{"compound": "otherwise clean Si(001)-2×1, with its top layer of Ge", "system": "reaction CH2* → CH* + H* (decomposition of an adsorbed fragment; the group's H moves to a surface Ge atom that is three or more bonds from its site) bridging neighbouring atoms of two dimers in one row (Ge and Ge), 2.36 nm² cell", "method": "r2SCAN+rVV10", "remark": "a state with two lone dangling bonds may have a lower, spin-polarized form; the surface rearranged as it relaxed", "zero-point correction to the reaction energy [eV]": -0.14}
{"compound": "amorphous MgSiO3", "system": "reaction Mg-O + HCl → Mg-Cl + H-O of one molecule with one Mg-O bond, at one 2.1 Å bond picked as typical, with the attacked Mg bonded to 5 O, and the leaving O to 1 Si and 3 Mg at angles of 89°, 94° and 141° to the bond", "method": "r2SCAN+rVV10", "remark": "a learned potential made the glass; other bonds change too; the molecule falls apart with no barrier; includes a settling of the glass itself", "ZPE correction to ΔE_rxn (relative to the separated gas molecule and glass) [eV]": 0.18}
{"compound": "amorphous SiO2 with a surface OH density of 4.1 nm⁻²", "system": "etch step (*O)2SiF2 + H(g) → (*O)SiHF2 + *O• (H• breaking the Si-O back bond, from the Si side; once the site has reacted with 1 HF), initial bonds (Å) of one Si at the site: F 1.57, F 1.58, O 1.60, O 1.61, bond broken: 1.61 Å, cell area: 1.45 nm²", "method": "r2SCAN+rVV10", "remark": "its electronic state is in doubt; one patch of a glass that a learned potential made; one site of one small amorphous model; other bonds change too; the surface is metastable, as it has a lower form", "zero-point term in the energy of reaction, referenced to the separated reactants [eV]": 0.22}
{"compound": "bare cubic TaN(100), distorted", "system": "reaction BH3 → BH2* + H* (dissociative adsorption), 1.54 nm² cell", "method": "r2SCAN+rVV10", "remark": "a structure isn't fully relaxed; its electronic state is in doubt; the ideal slab's distortion is peculiar to this cell", "change in the product's energy relative to the separated reactants on including ZPE [eV]": 0.09}
{"compound": "otherwise H-covered diamond(111)", "system": "reaction SiH2(g) → SiH2* (addition to dangling bonds; one Si atom bonds to the bare site) at a bare C atom, a neighbouring C bears H, 0.88 nm² cell", "method": "r2SCAN+rVV10", "remark": "a structure isn't fully relaxed", "change in the product's energy relative to the separated reactants on including ZPE [eV]": 0.15}
{"compound": "Y2O3 in the amorphous state", "system": "reaction Y-O + HCl → Y-Cl + H-O of one molecule with one Y-O bond, attack at the Y of one YO5 unit, on a typical 2.16 Å bond whose leaving O is shared by 4 Y at 103°, 116° and 137° to it", "method": "r2SCAN+rVV10", "remark": "a learned potential made the glass; other bonds change too; the molecule falls apart with no barrier; the attacked bond doesn't fully break; includes a lasting rearrangement of the glass", "ZPE correction to ΔE_rxn (relative to the separated gas molecule and glass) [eV]": 0.17}
{"compound": "otherwise H-covered Ge(001)-2×1", "system": "reaction BCl2* + H* → BCl* + HCl(g) (elimination from an adsorbed fragment; the group's Cl leaves with the other site's H, and its B atom bonds to that site) at the two atoms of one dimer (Ge-BCl2 and Ge-H), 2.56 nm² cell", "method": "r2SCAN+rVV10", "remark": "other bonds change too", "ΔZPE of reaction (to separated products) [eV]": -0.07}
{"compound": "amorphous Ga2O3", "system": "reaction Ga-O + H2 → Ga-H + H-O of one molecule with one Ga-O bond, at one 1.92 Å bond picked as typical, with the attacked Ga bonded to 5 O, and the leaving O to 3 Ga at angles of 113° and 115° to the bond", "method": "r2SCAN+rVV10", "remark": "a learned potential made the glass; other bonds change too; reducing the cations instead may be far more favourable", "ZPE correction to ΔE_rxn (relative to the separated gas molecule and glass) [eV]": 0.23}